Formula  Space group  Functional  Result
PtS₂O₇  Pnc2, orthorhombic  r2SCAN+rVV10  mass per unit volume 3.69 g/cm³; E_hull (compound itself excluded from the hull) 38 meV per atom; crystal binding energy relative to isolated atoms 4.24 eV atom⁻¹
CsCdI₃  Pnma, orthorhombic  HSE06 hybrid DFT  computed band gap 1.56 eV
Cu₂PdCl₄  P2₁/c, monoclinic  r2SCAN+rVV10  mass per unit volume 4.46 g/cm³; E_hull (compound itself excluded from the hull) 22 meV per atom; crystal binding energy relative to isolated atoms 3.23 eV atom⁻¹
Na₂Mn₃Cl₈  R3̄m, rhombohedral  HSE06 hybrid DFT  heat of formation -1.73 eV atom⁻¹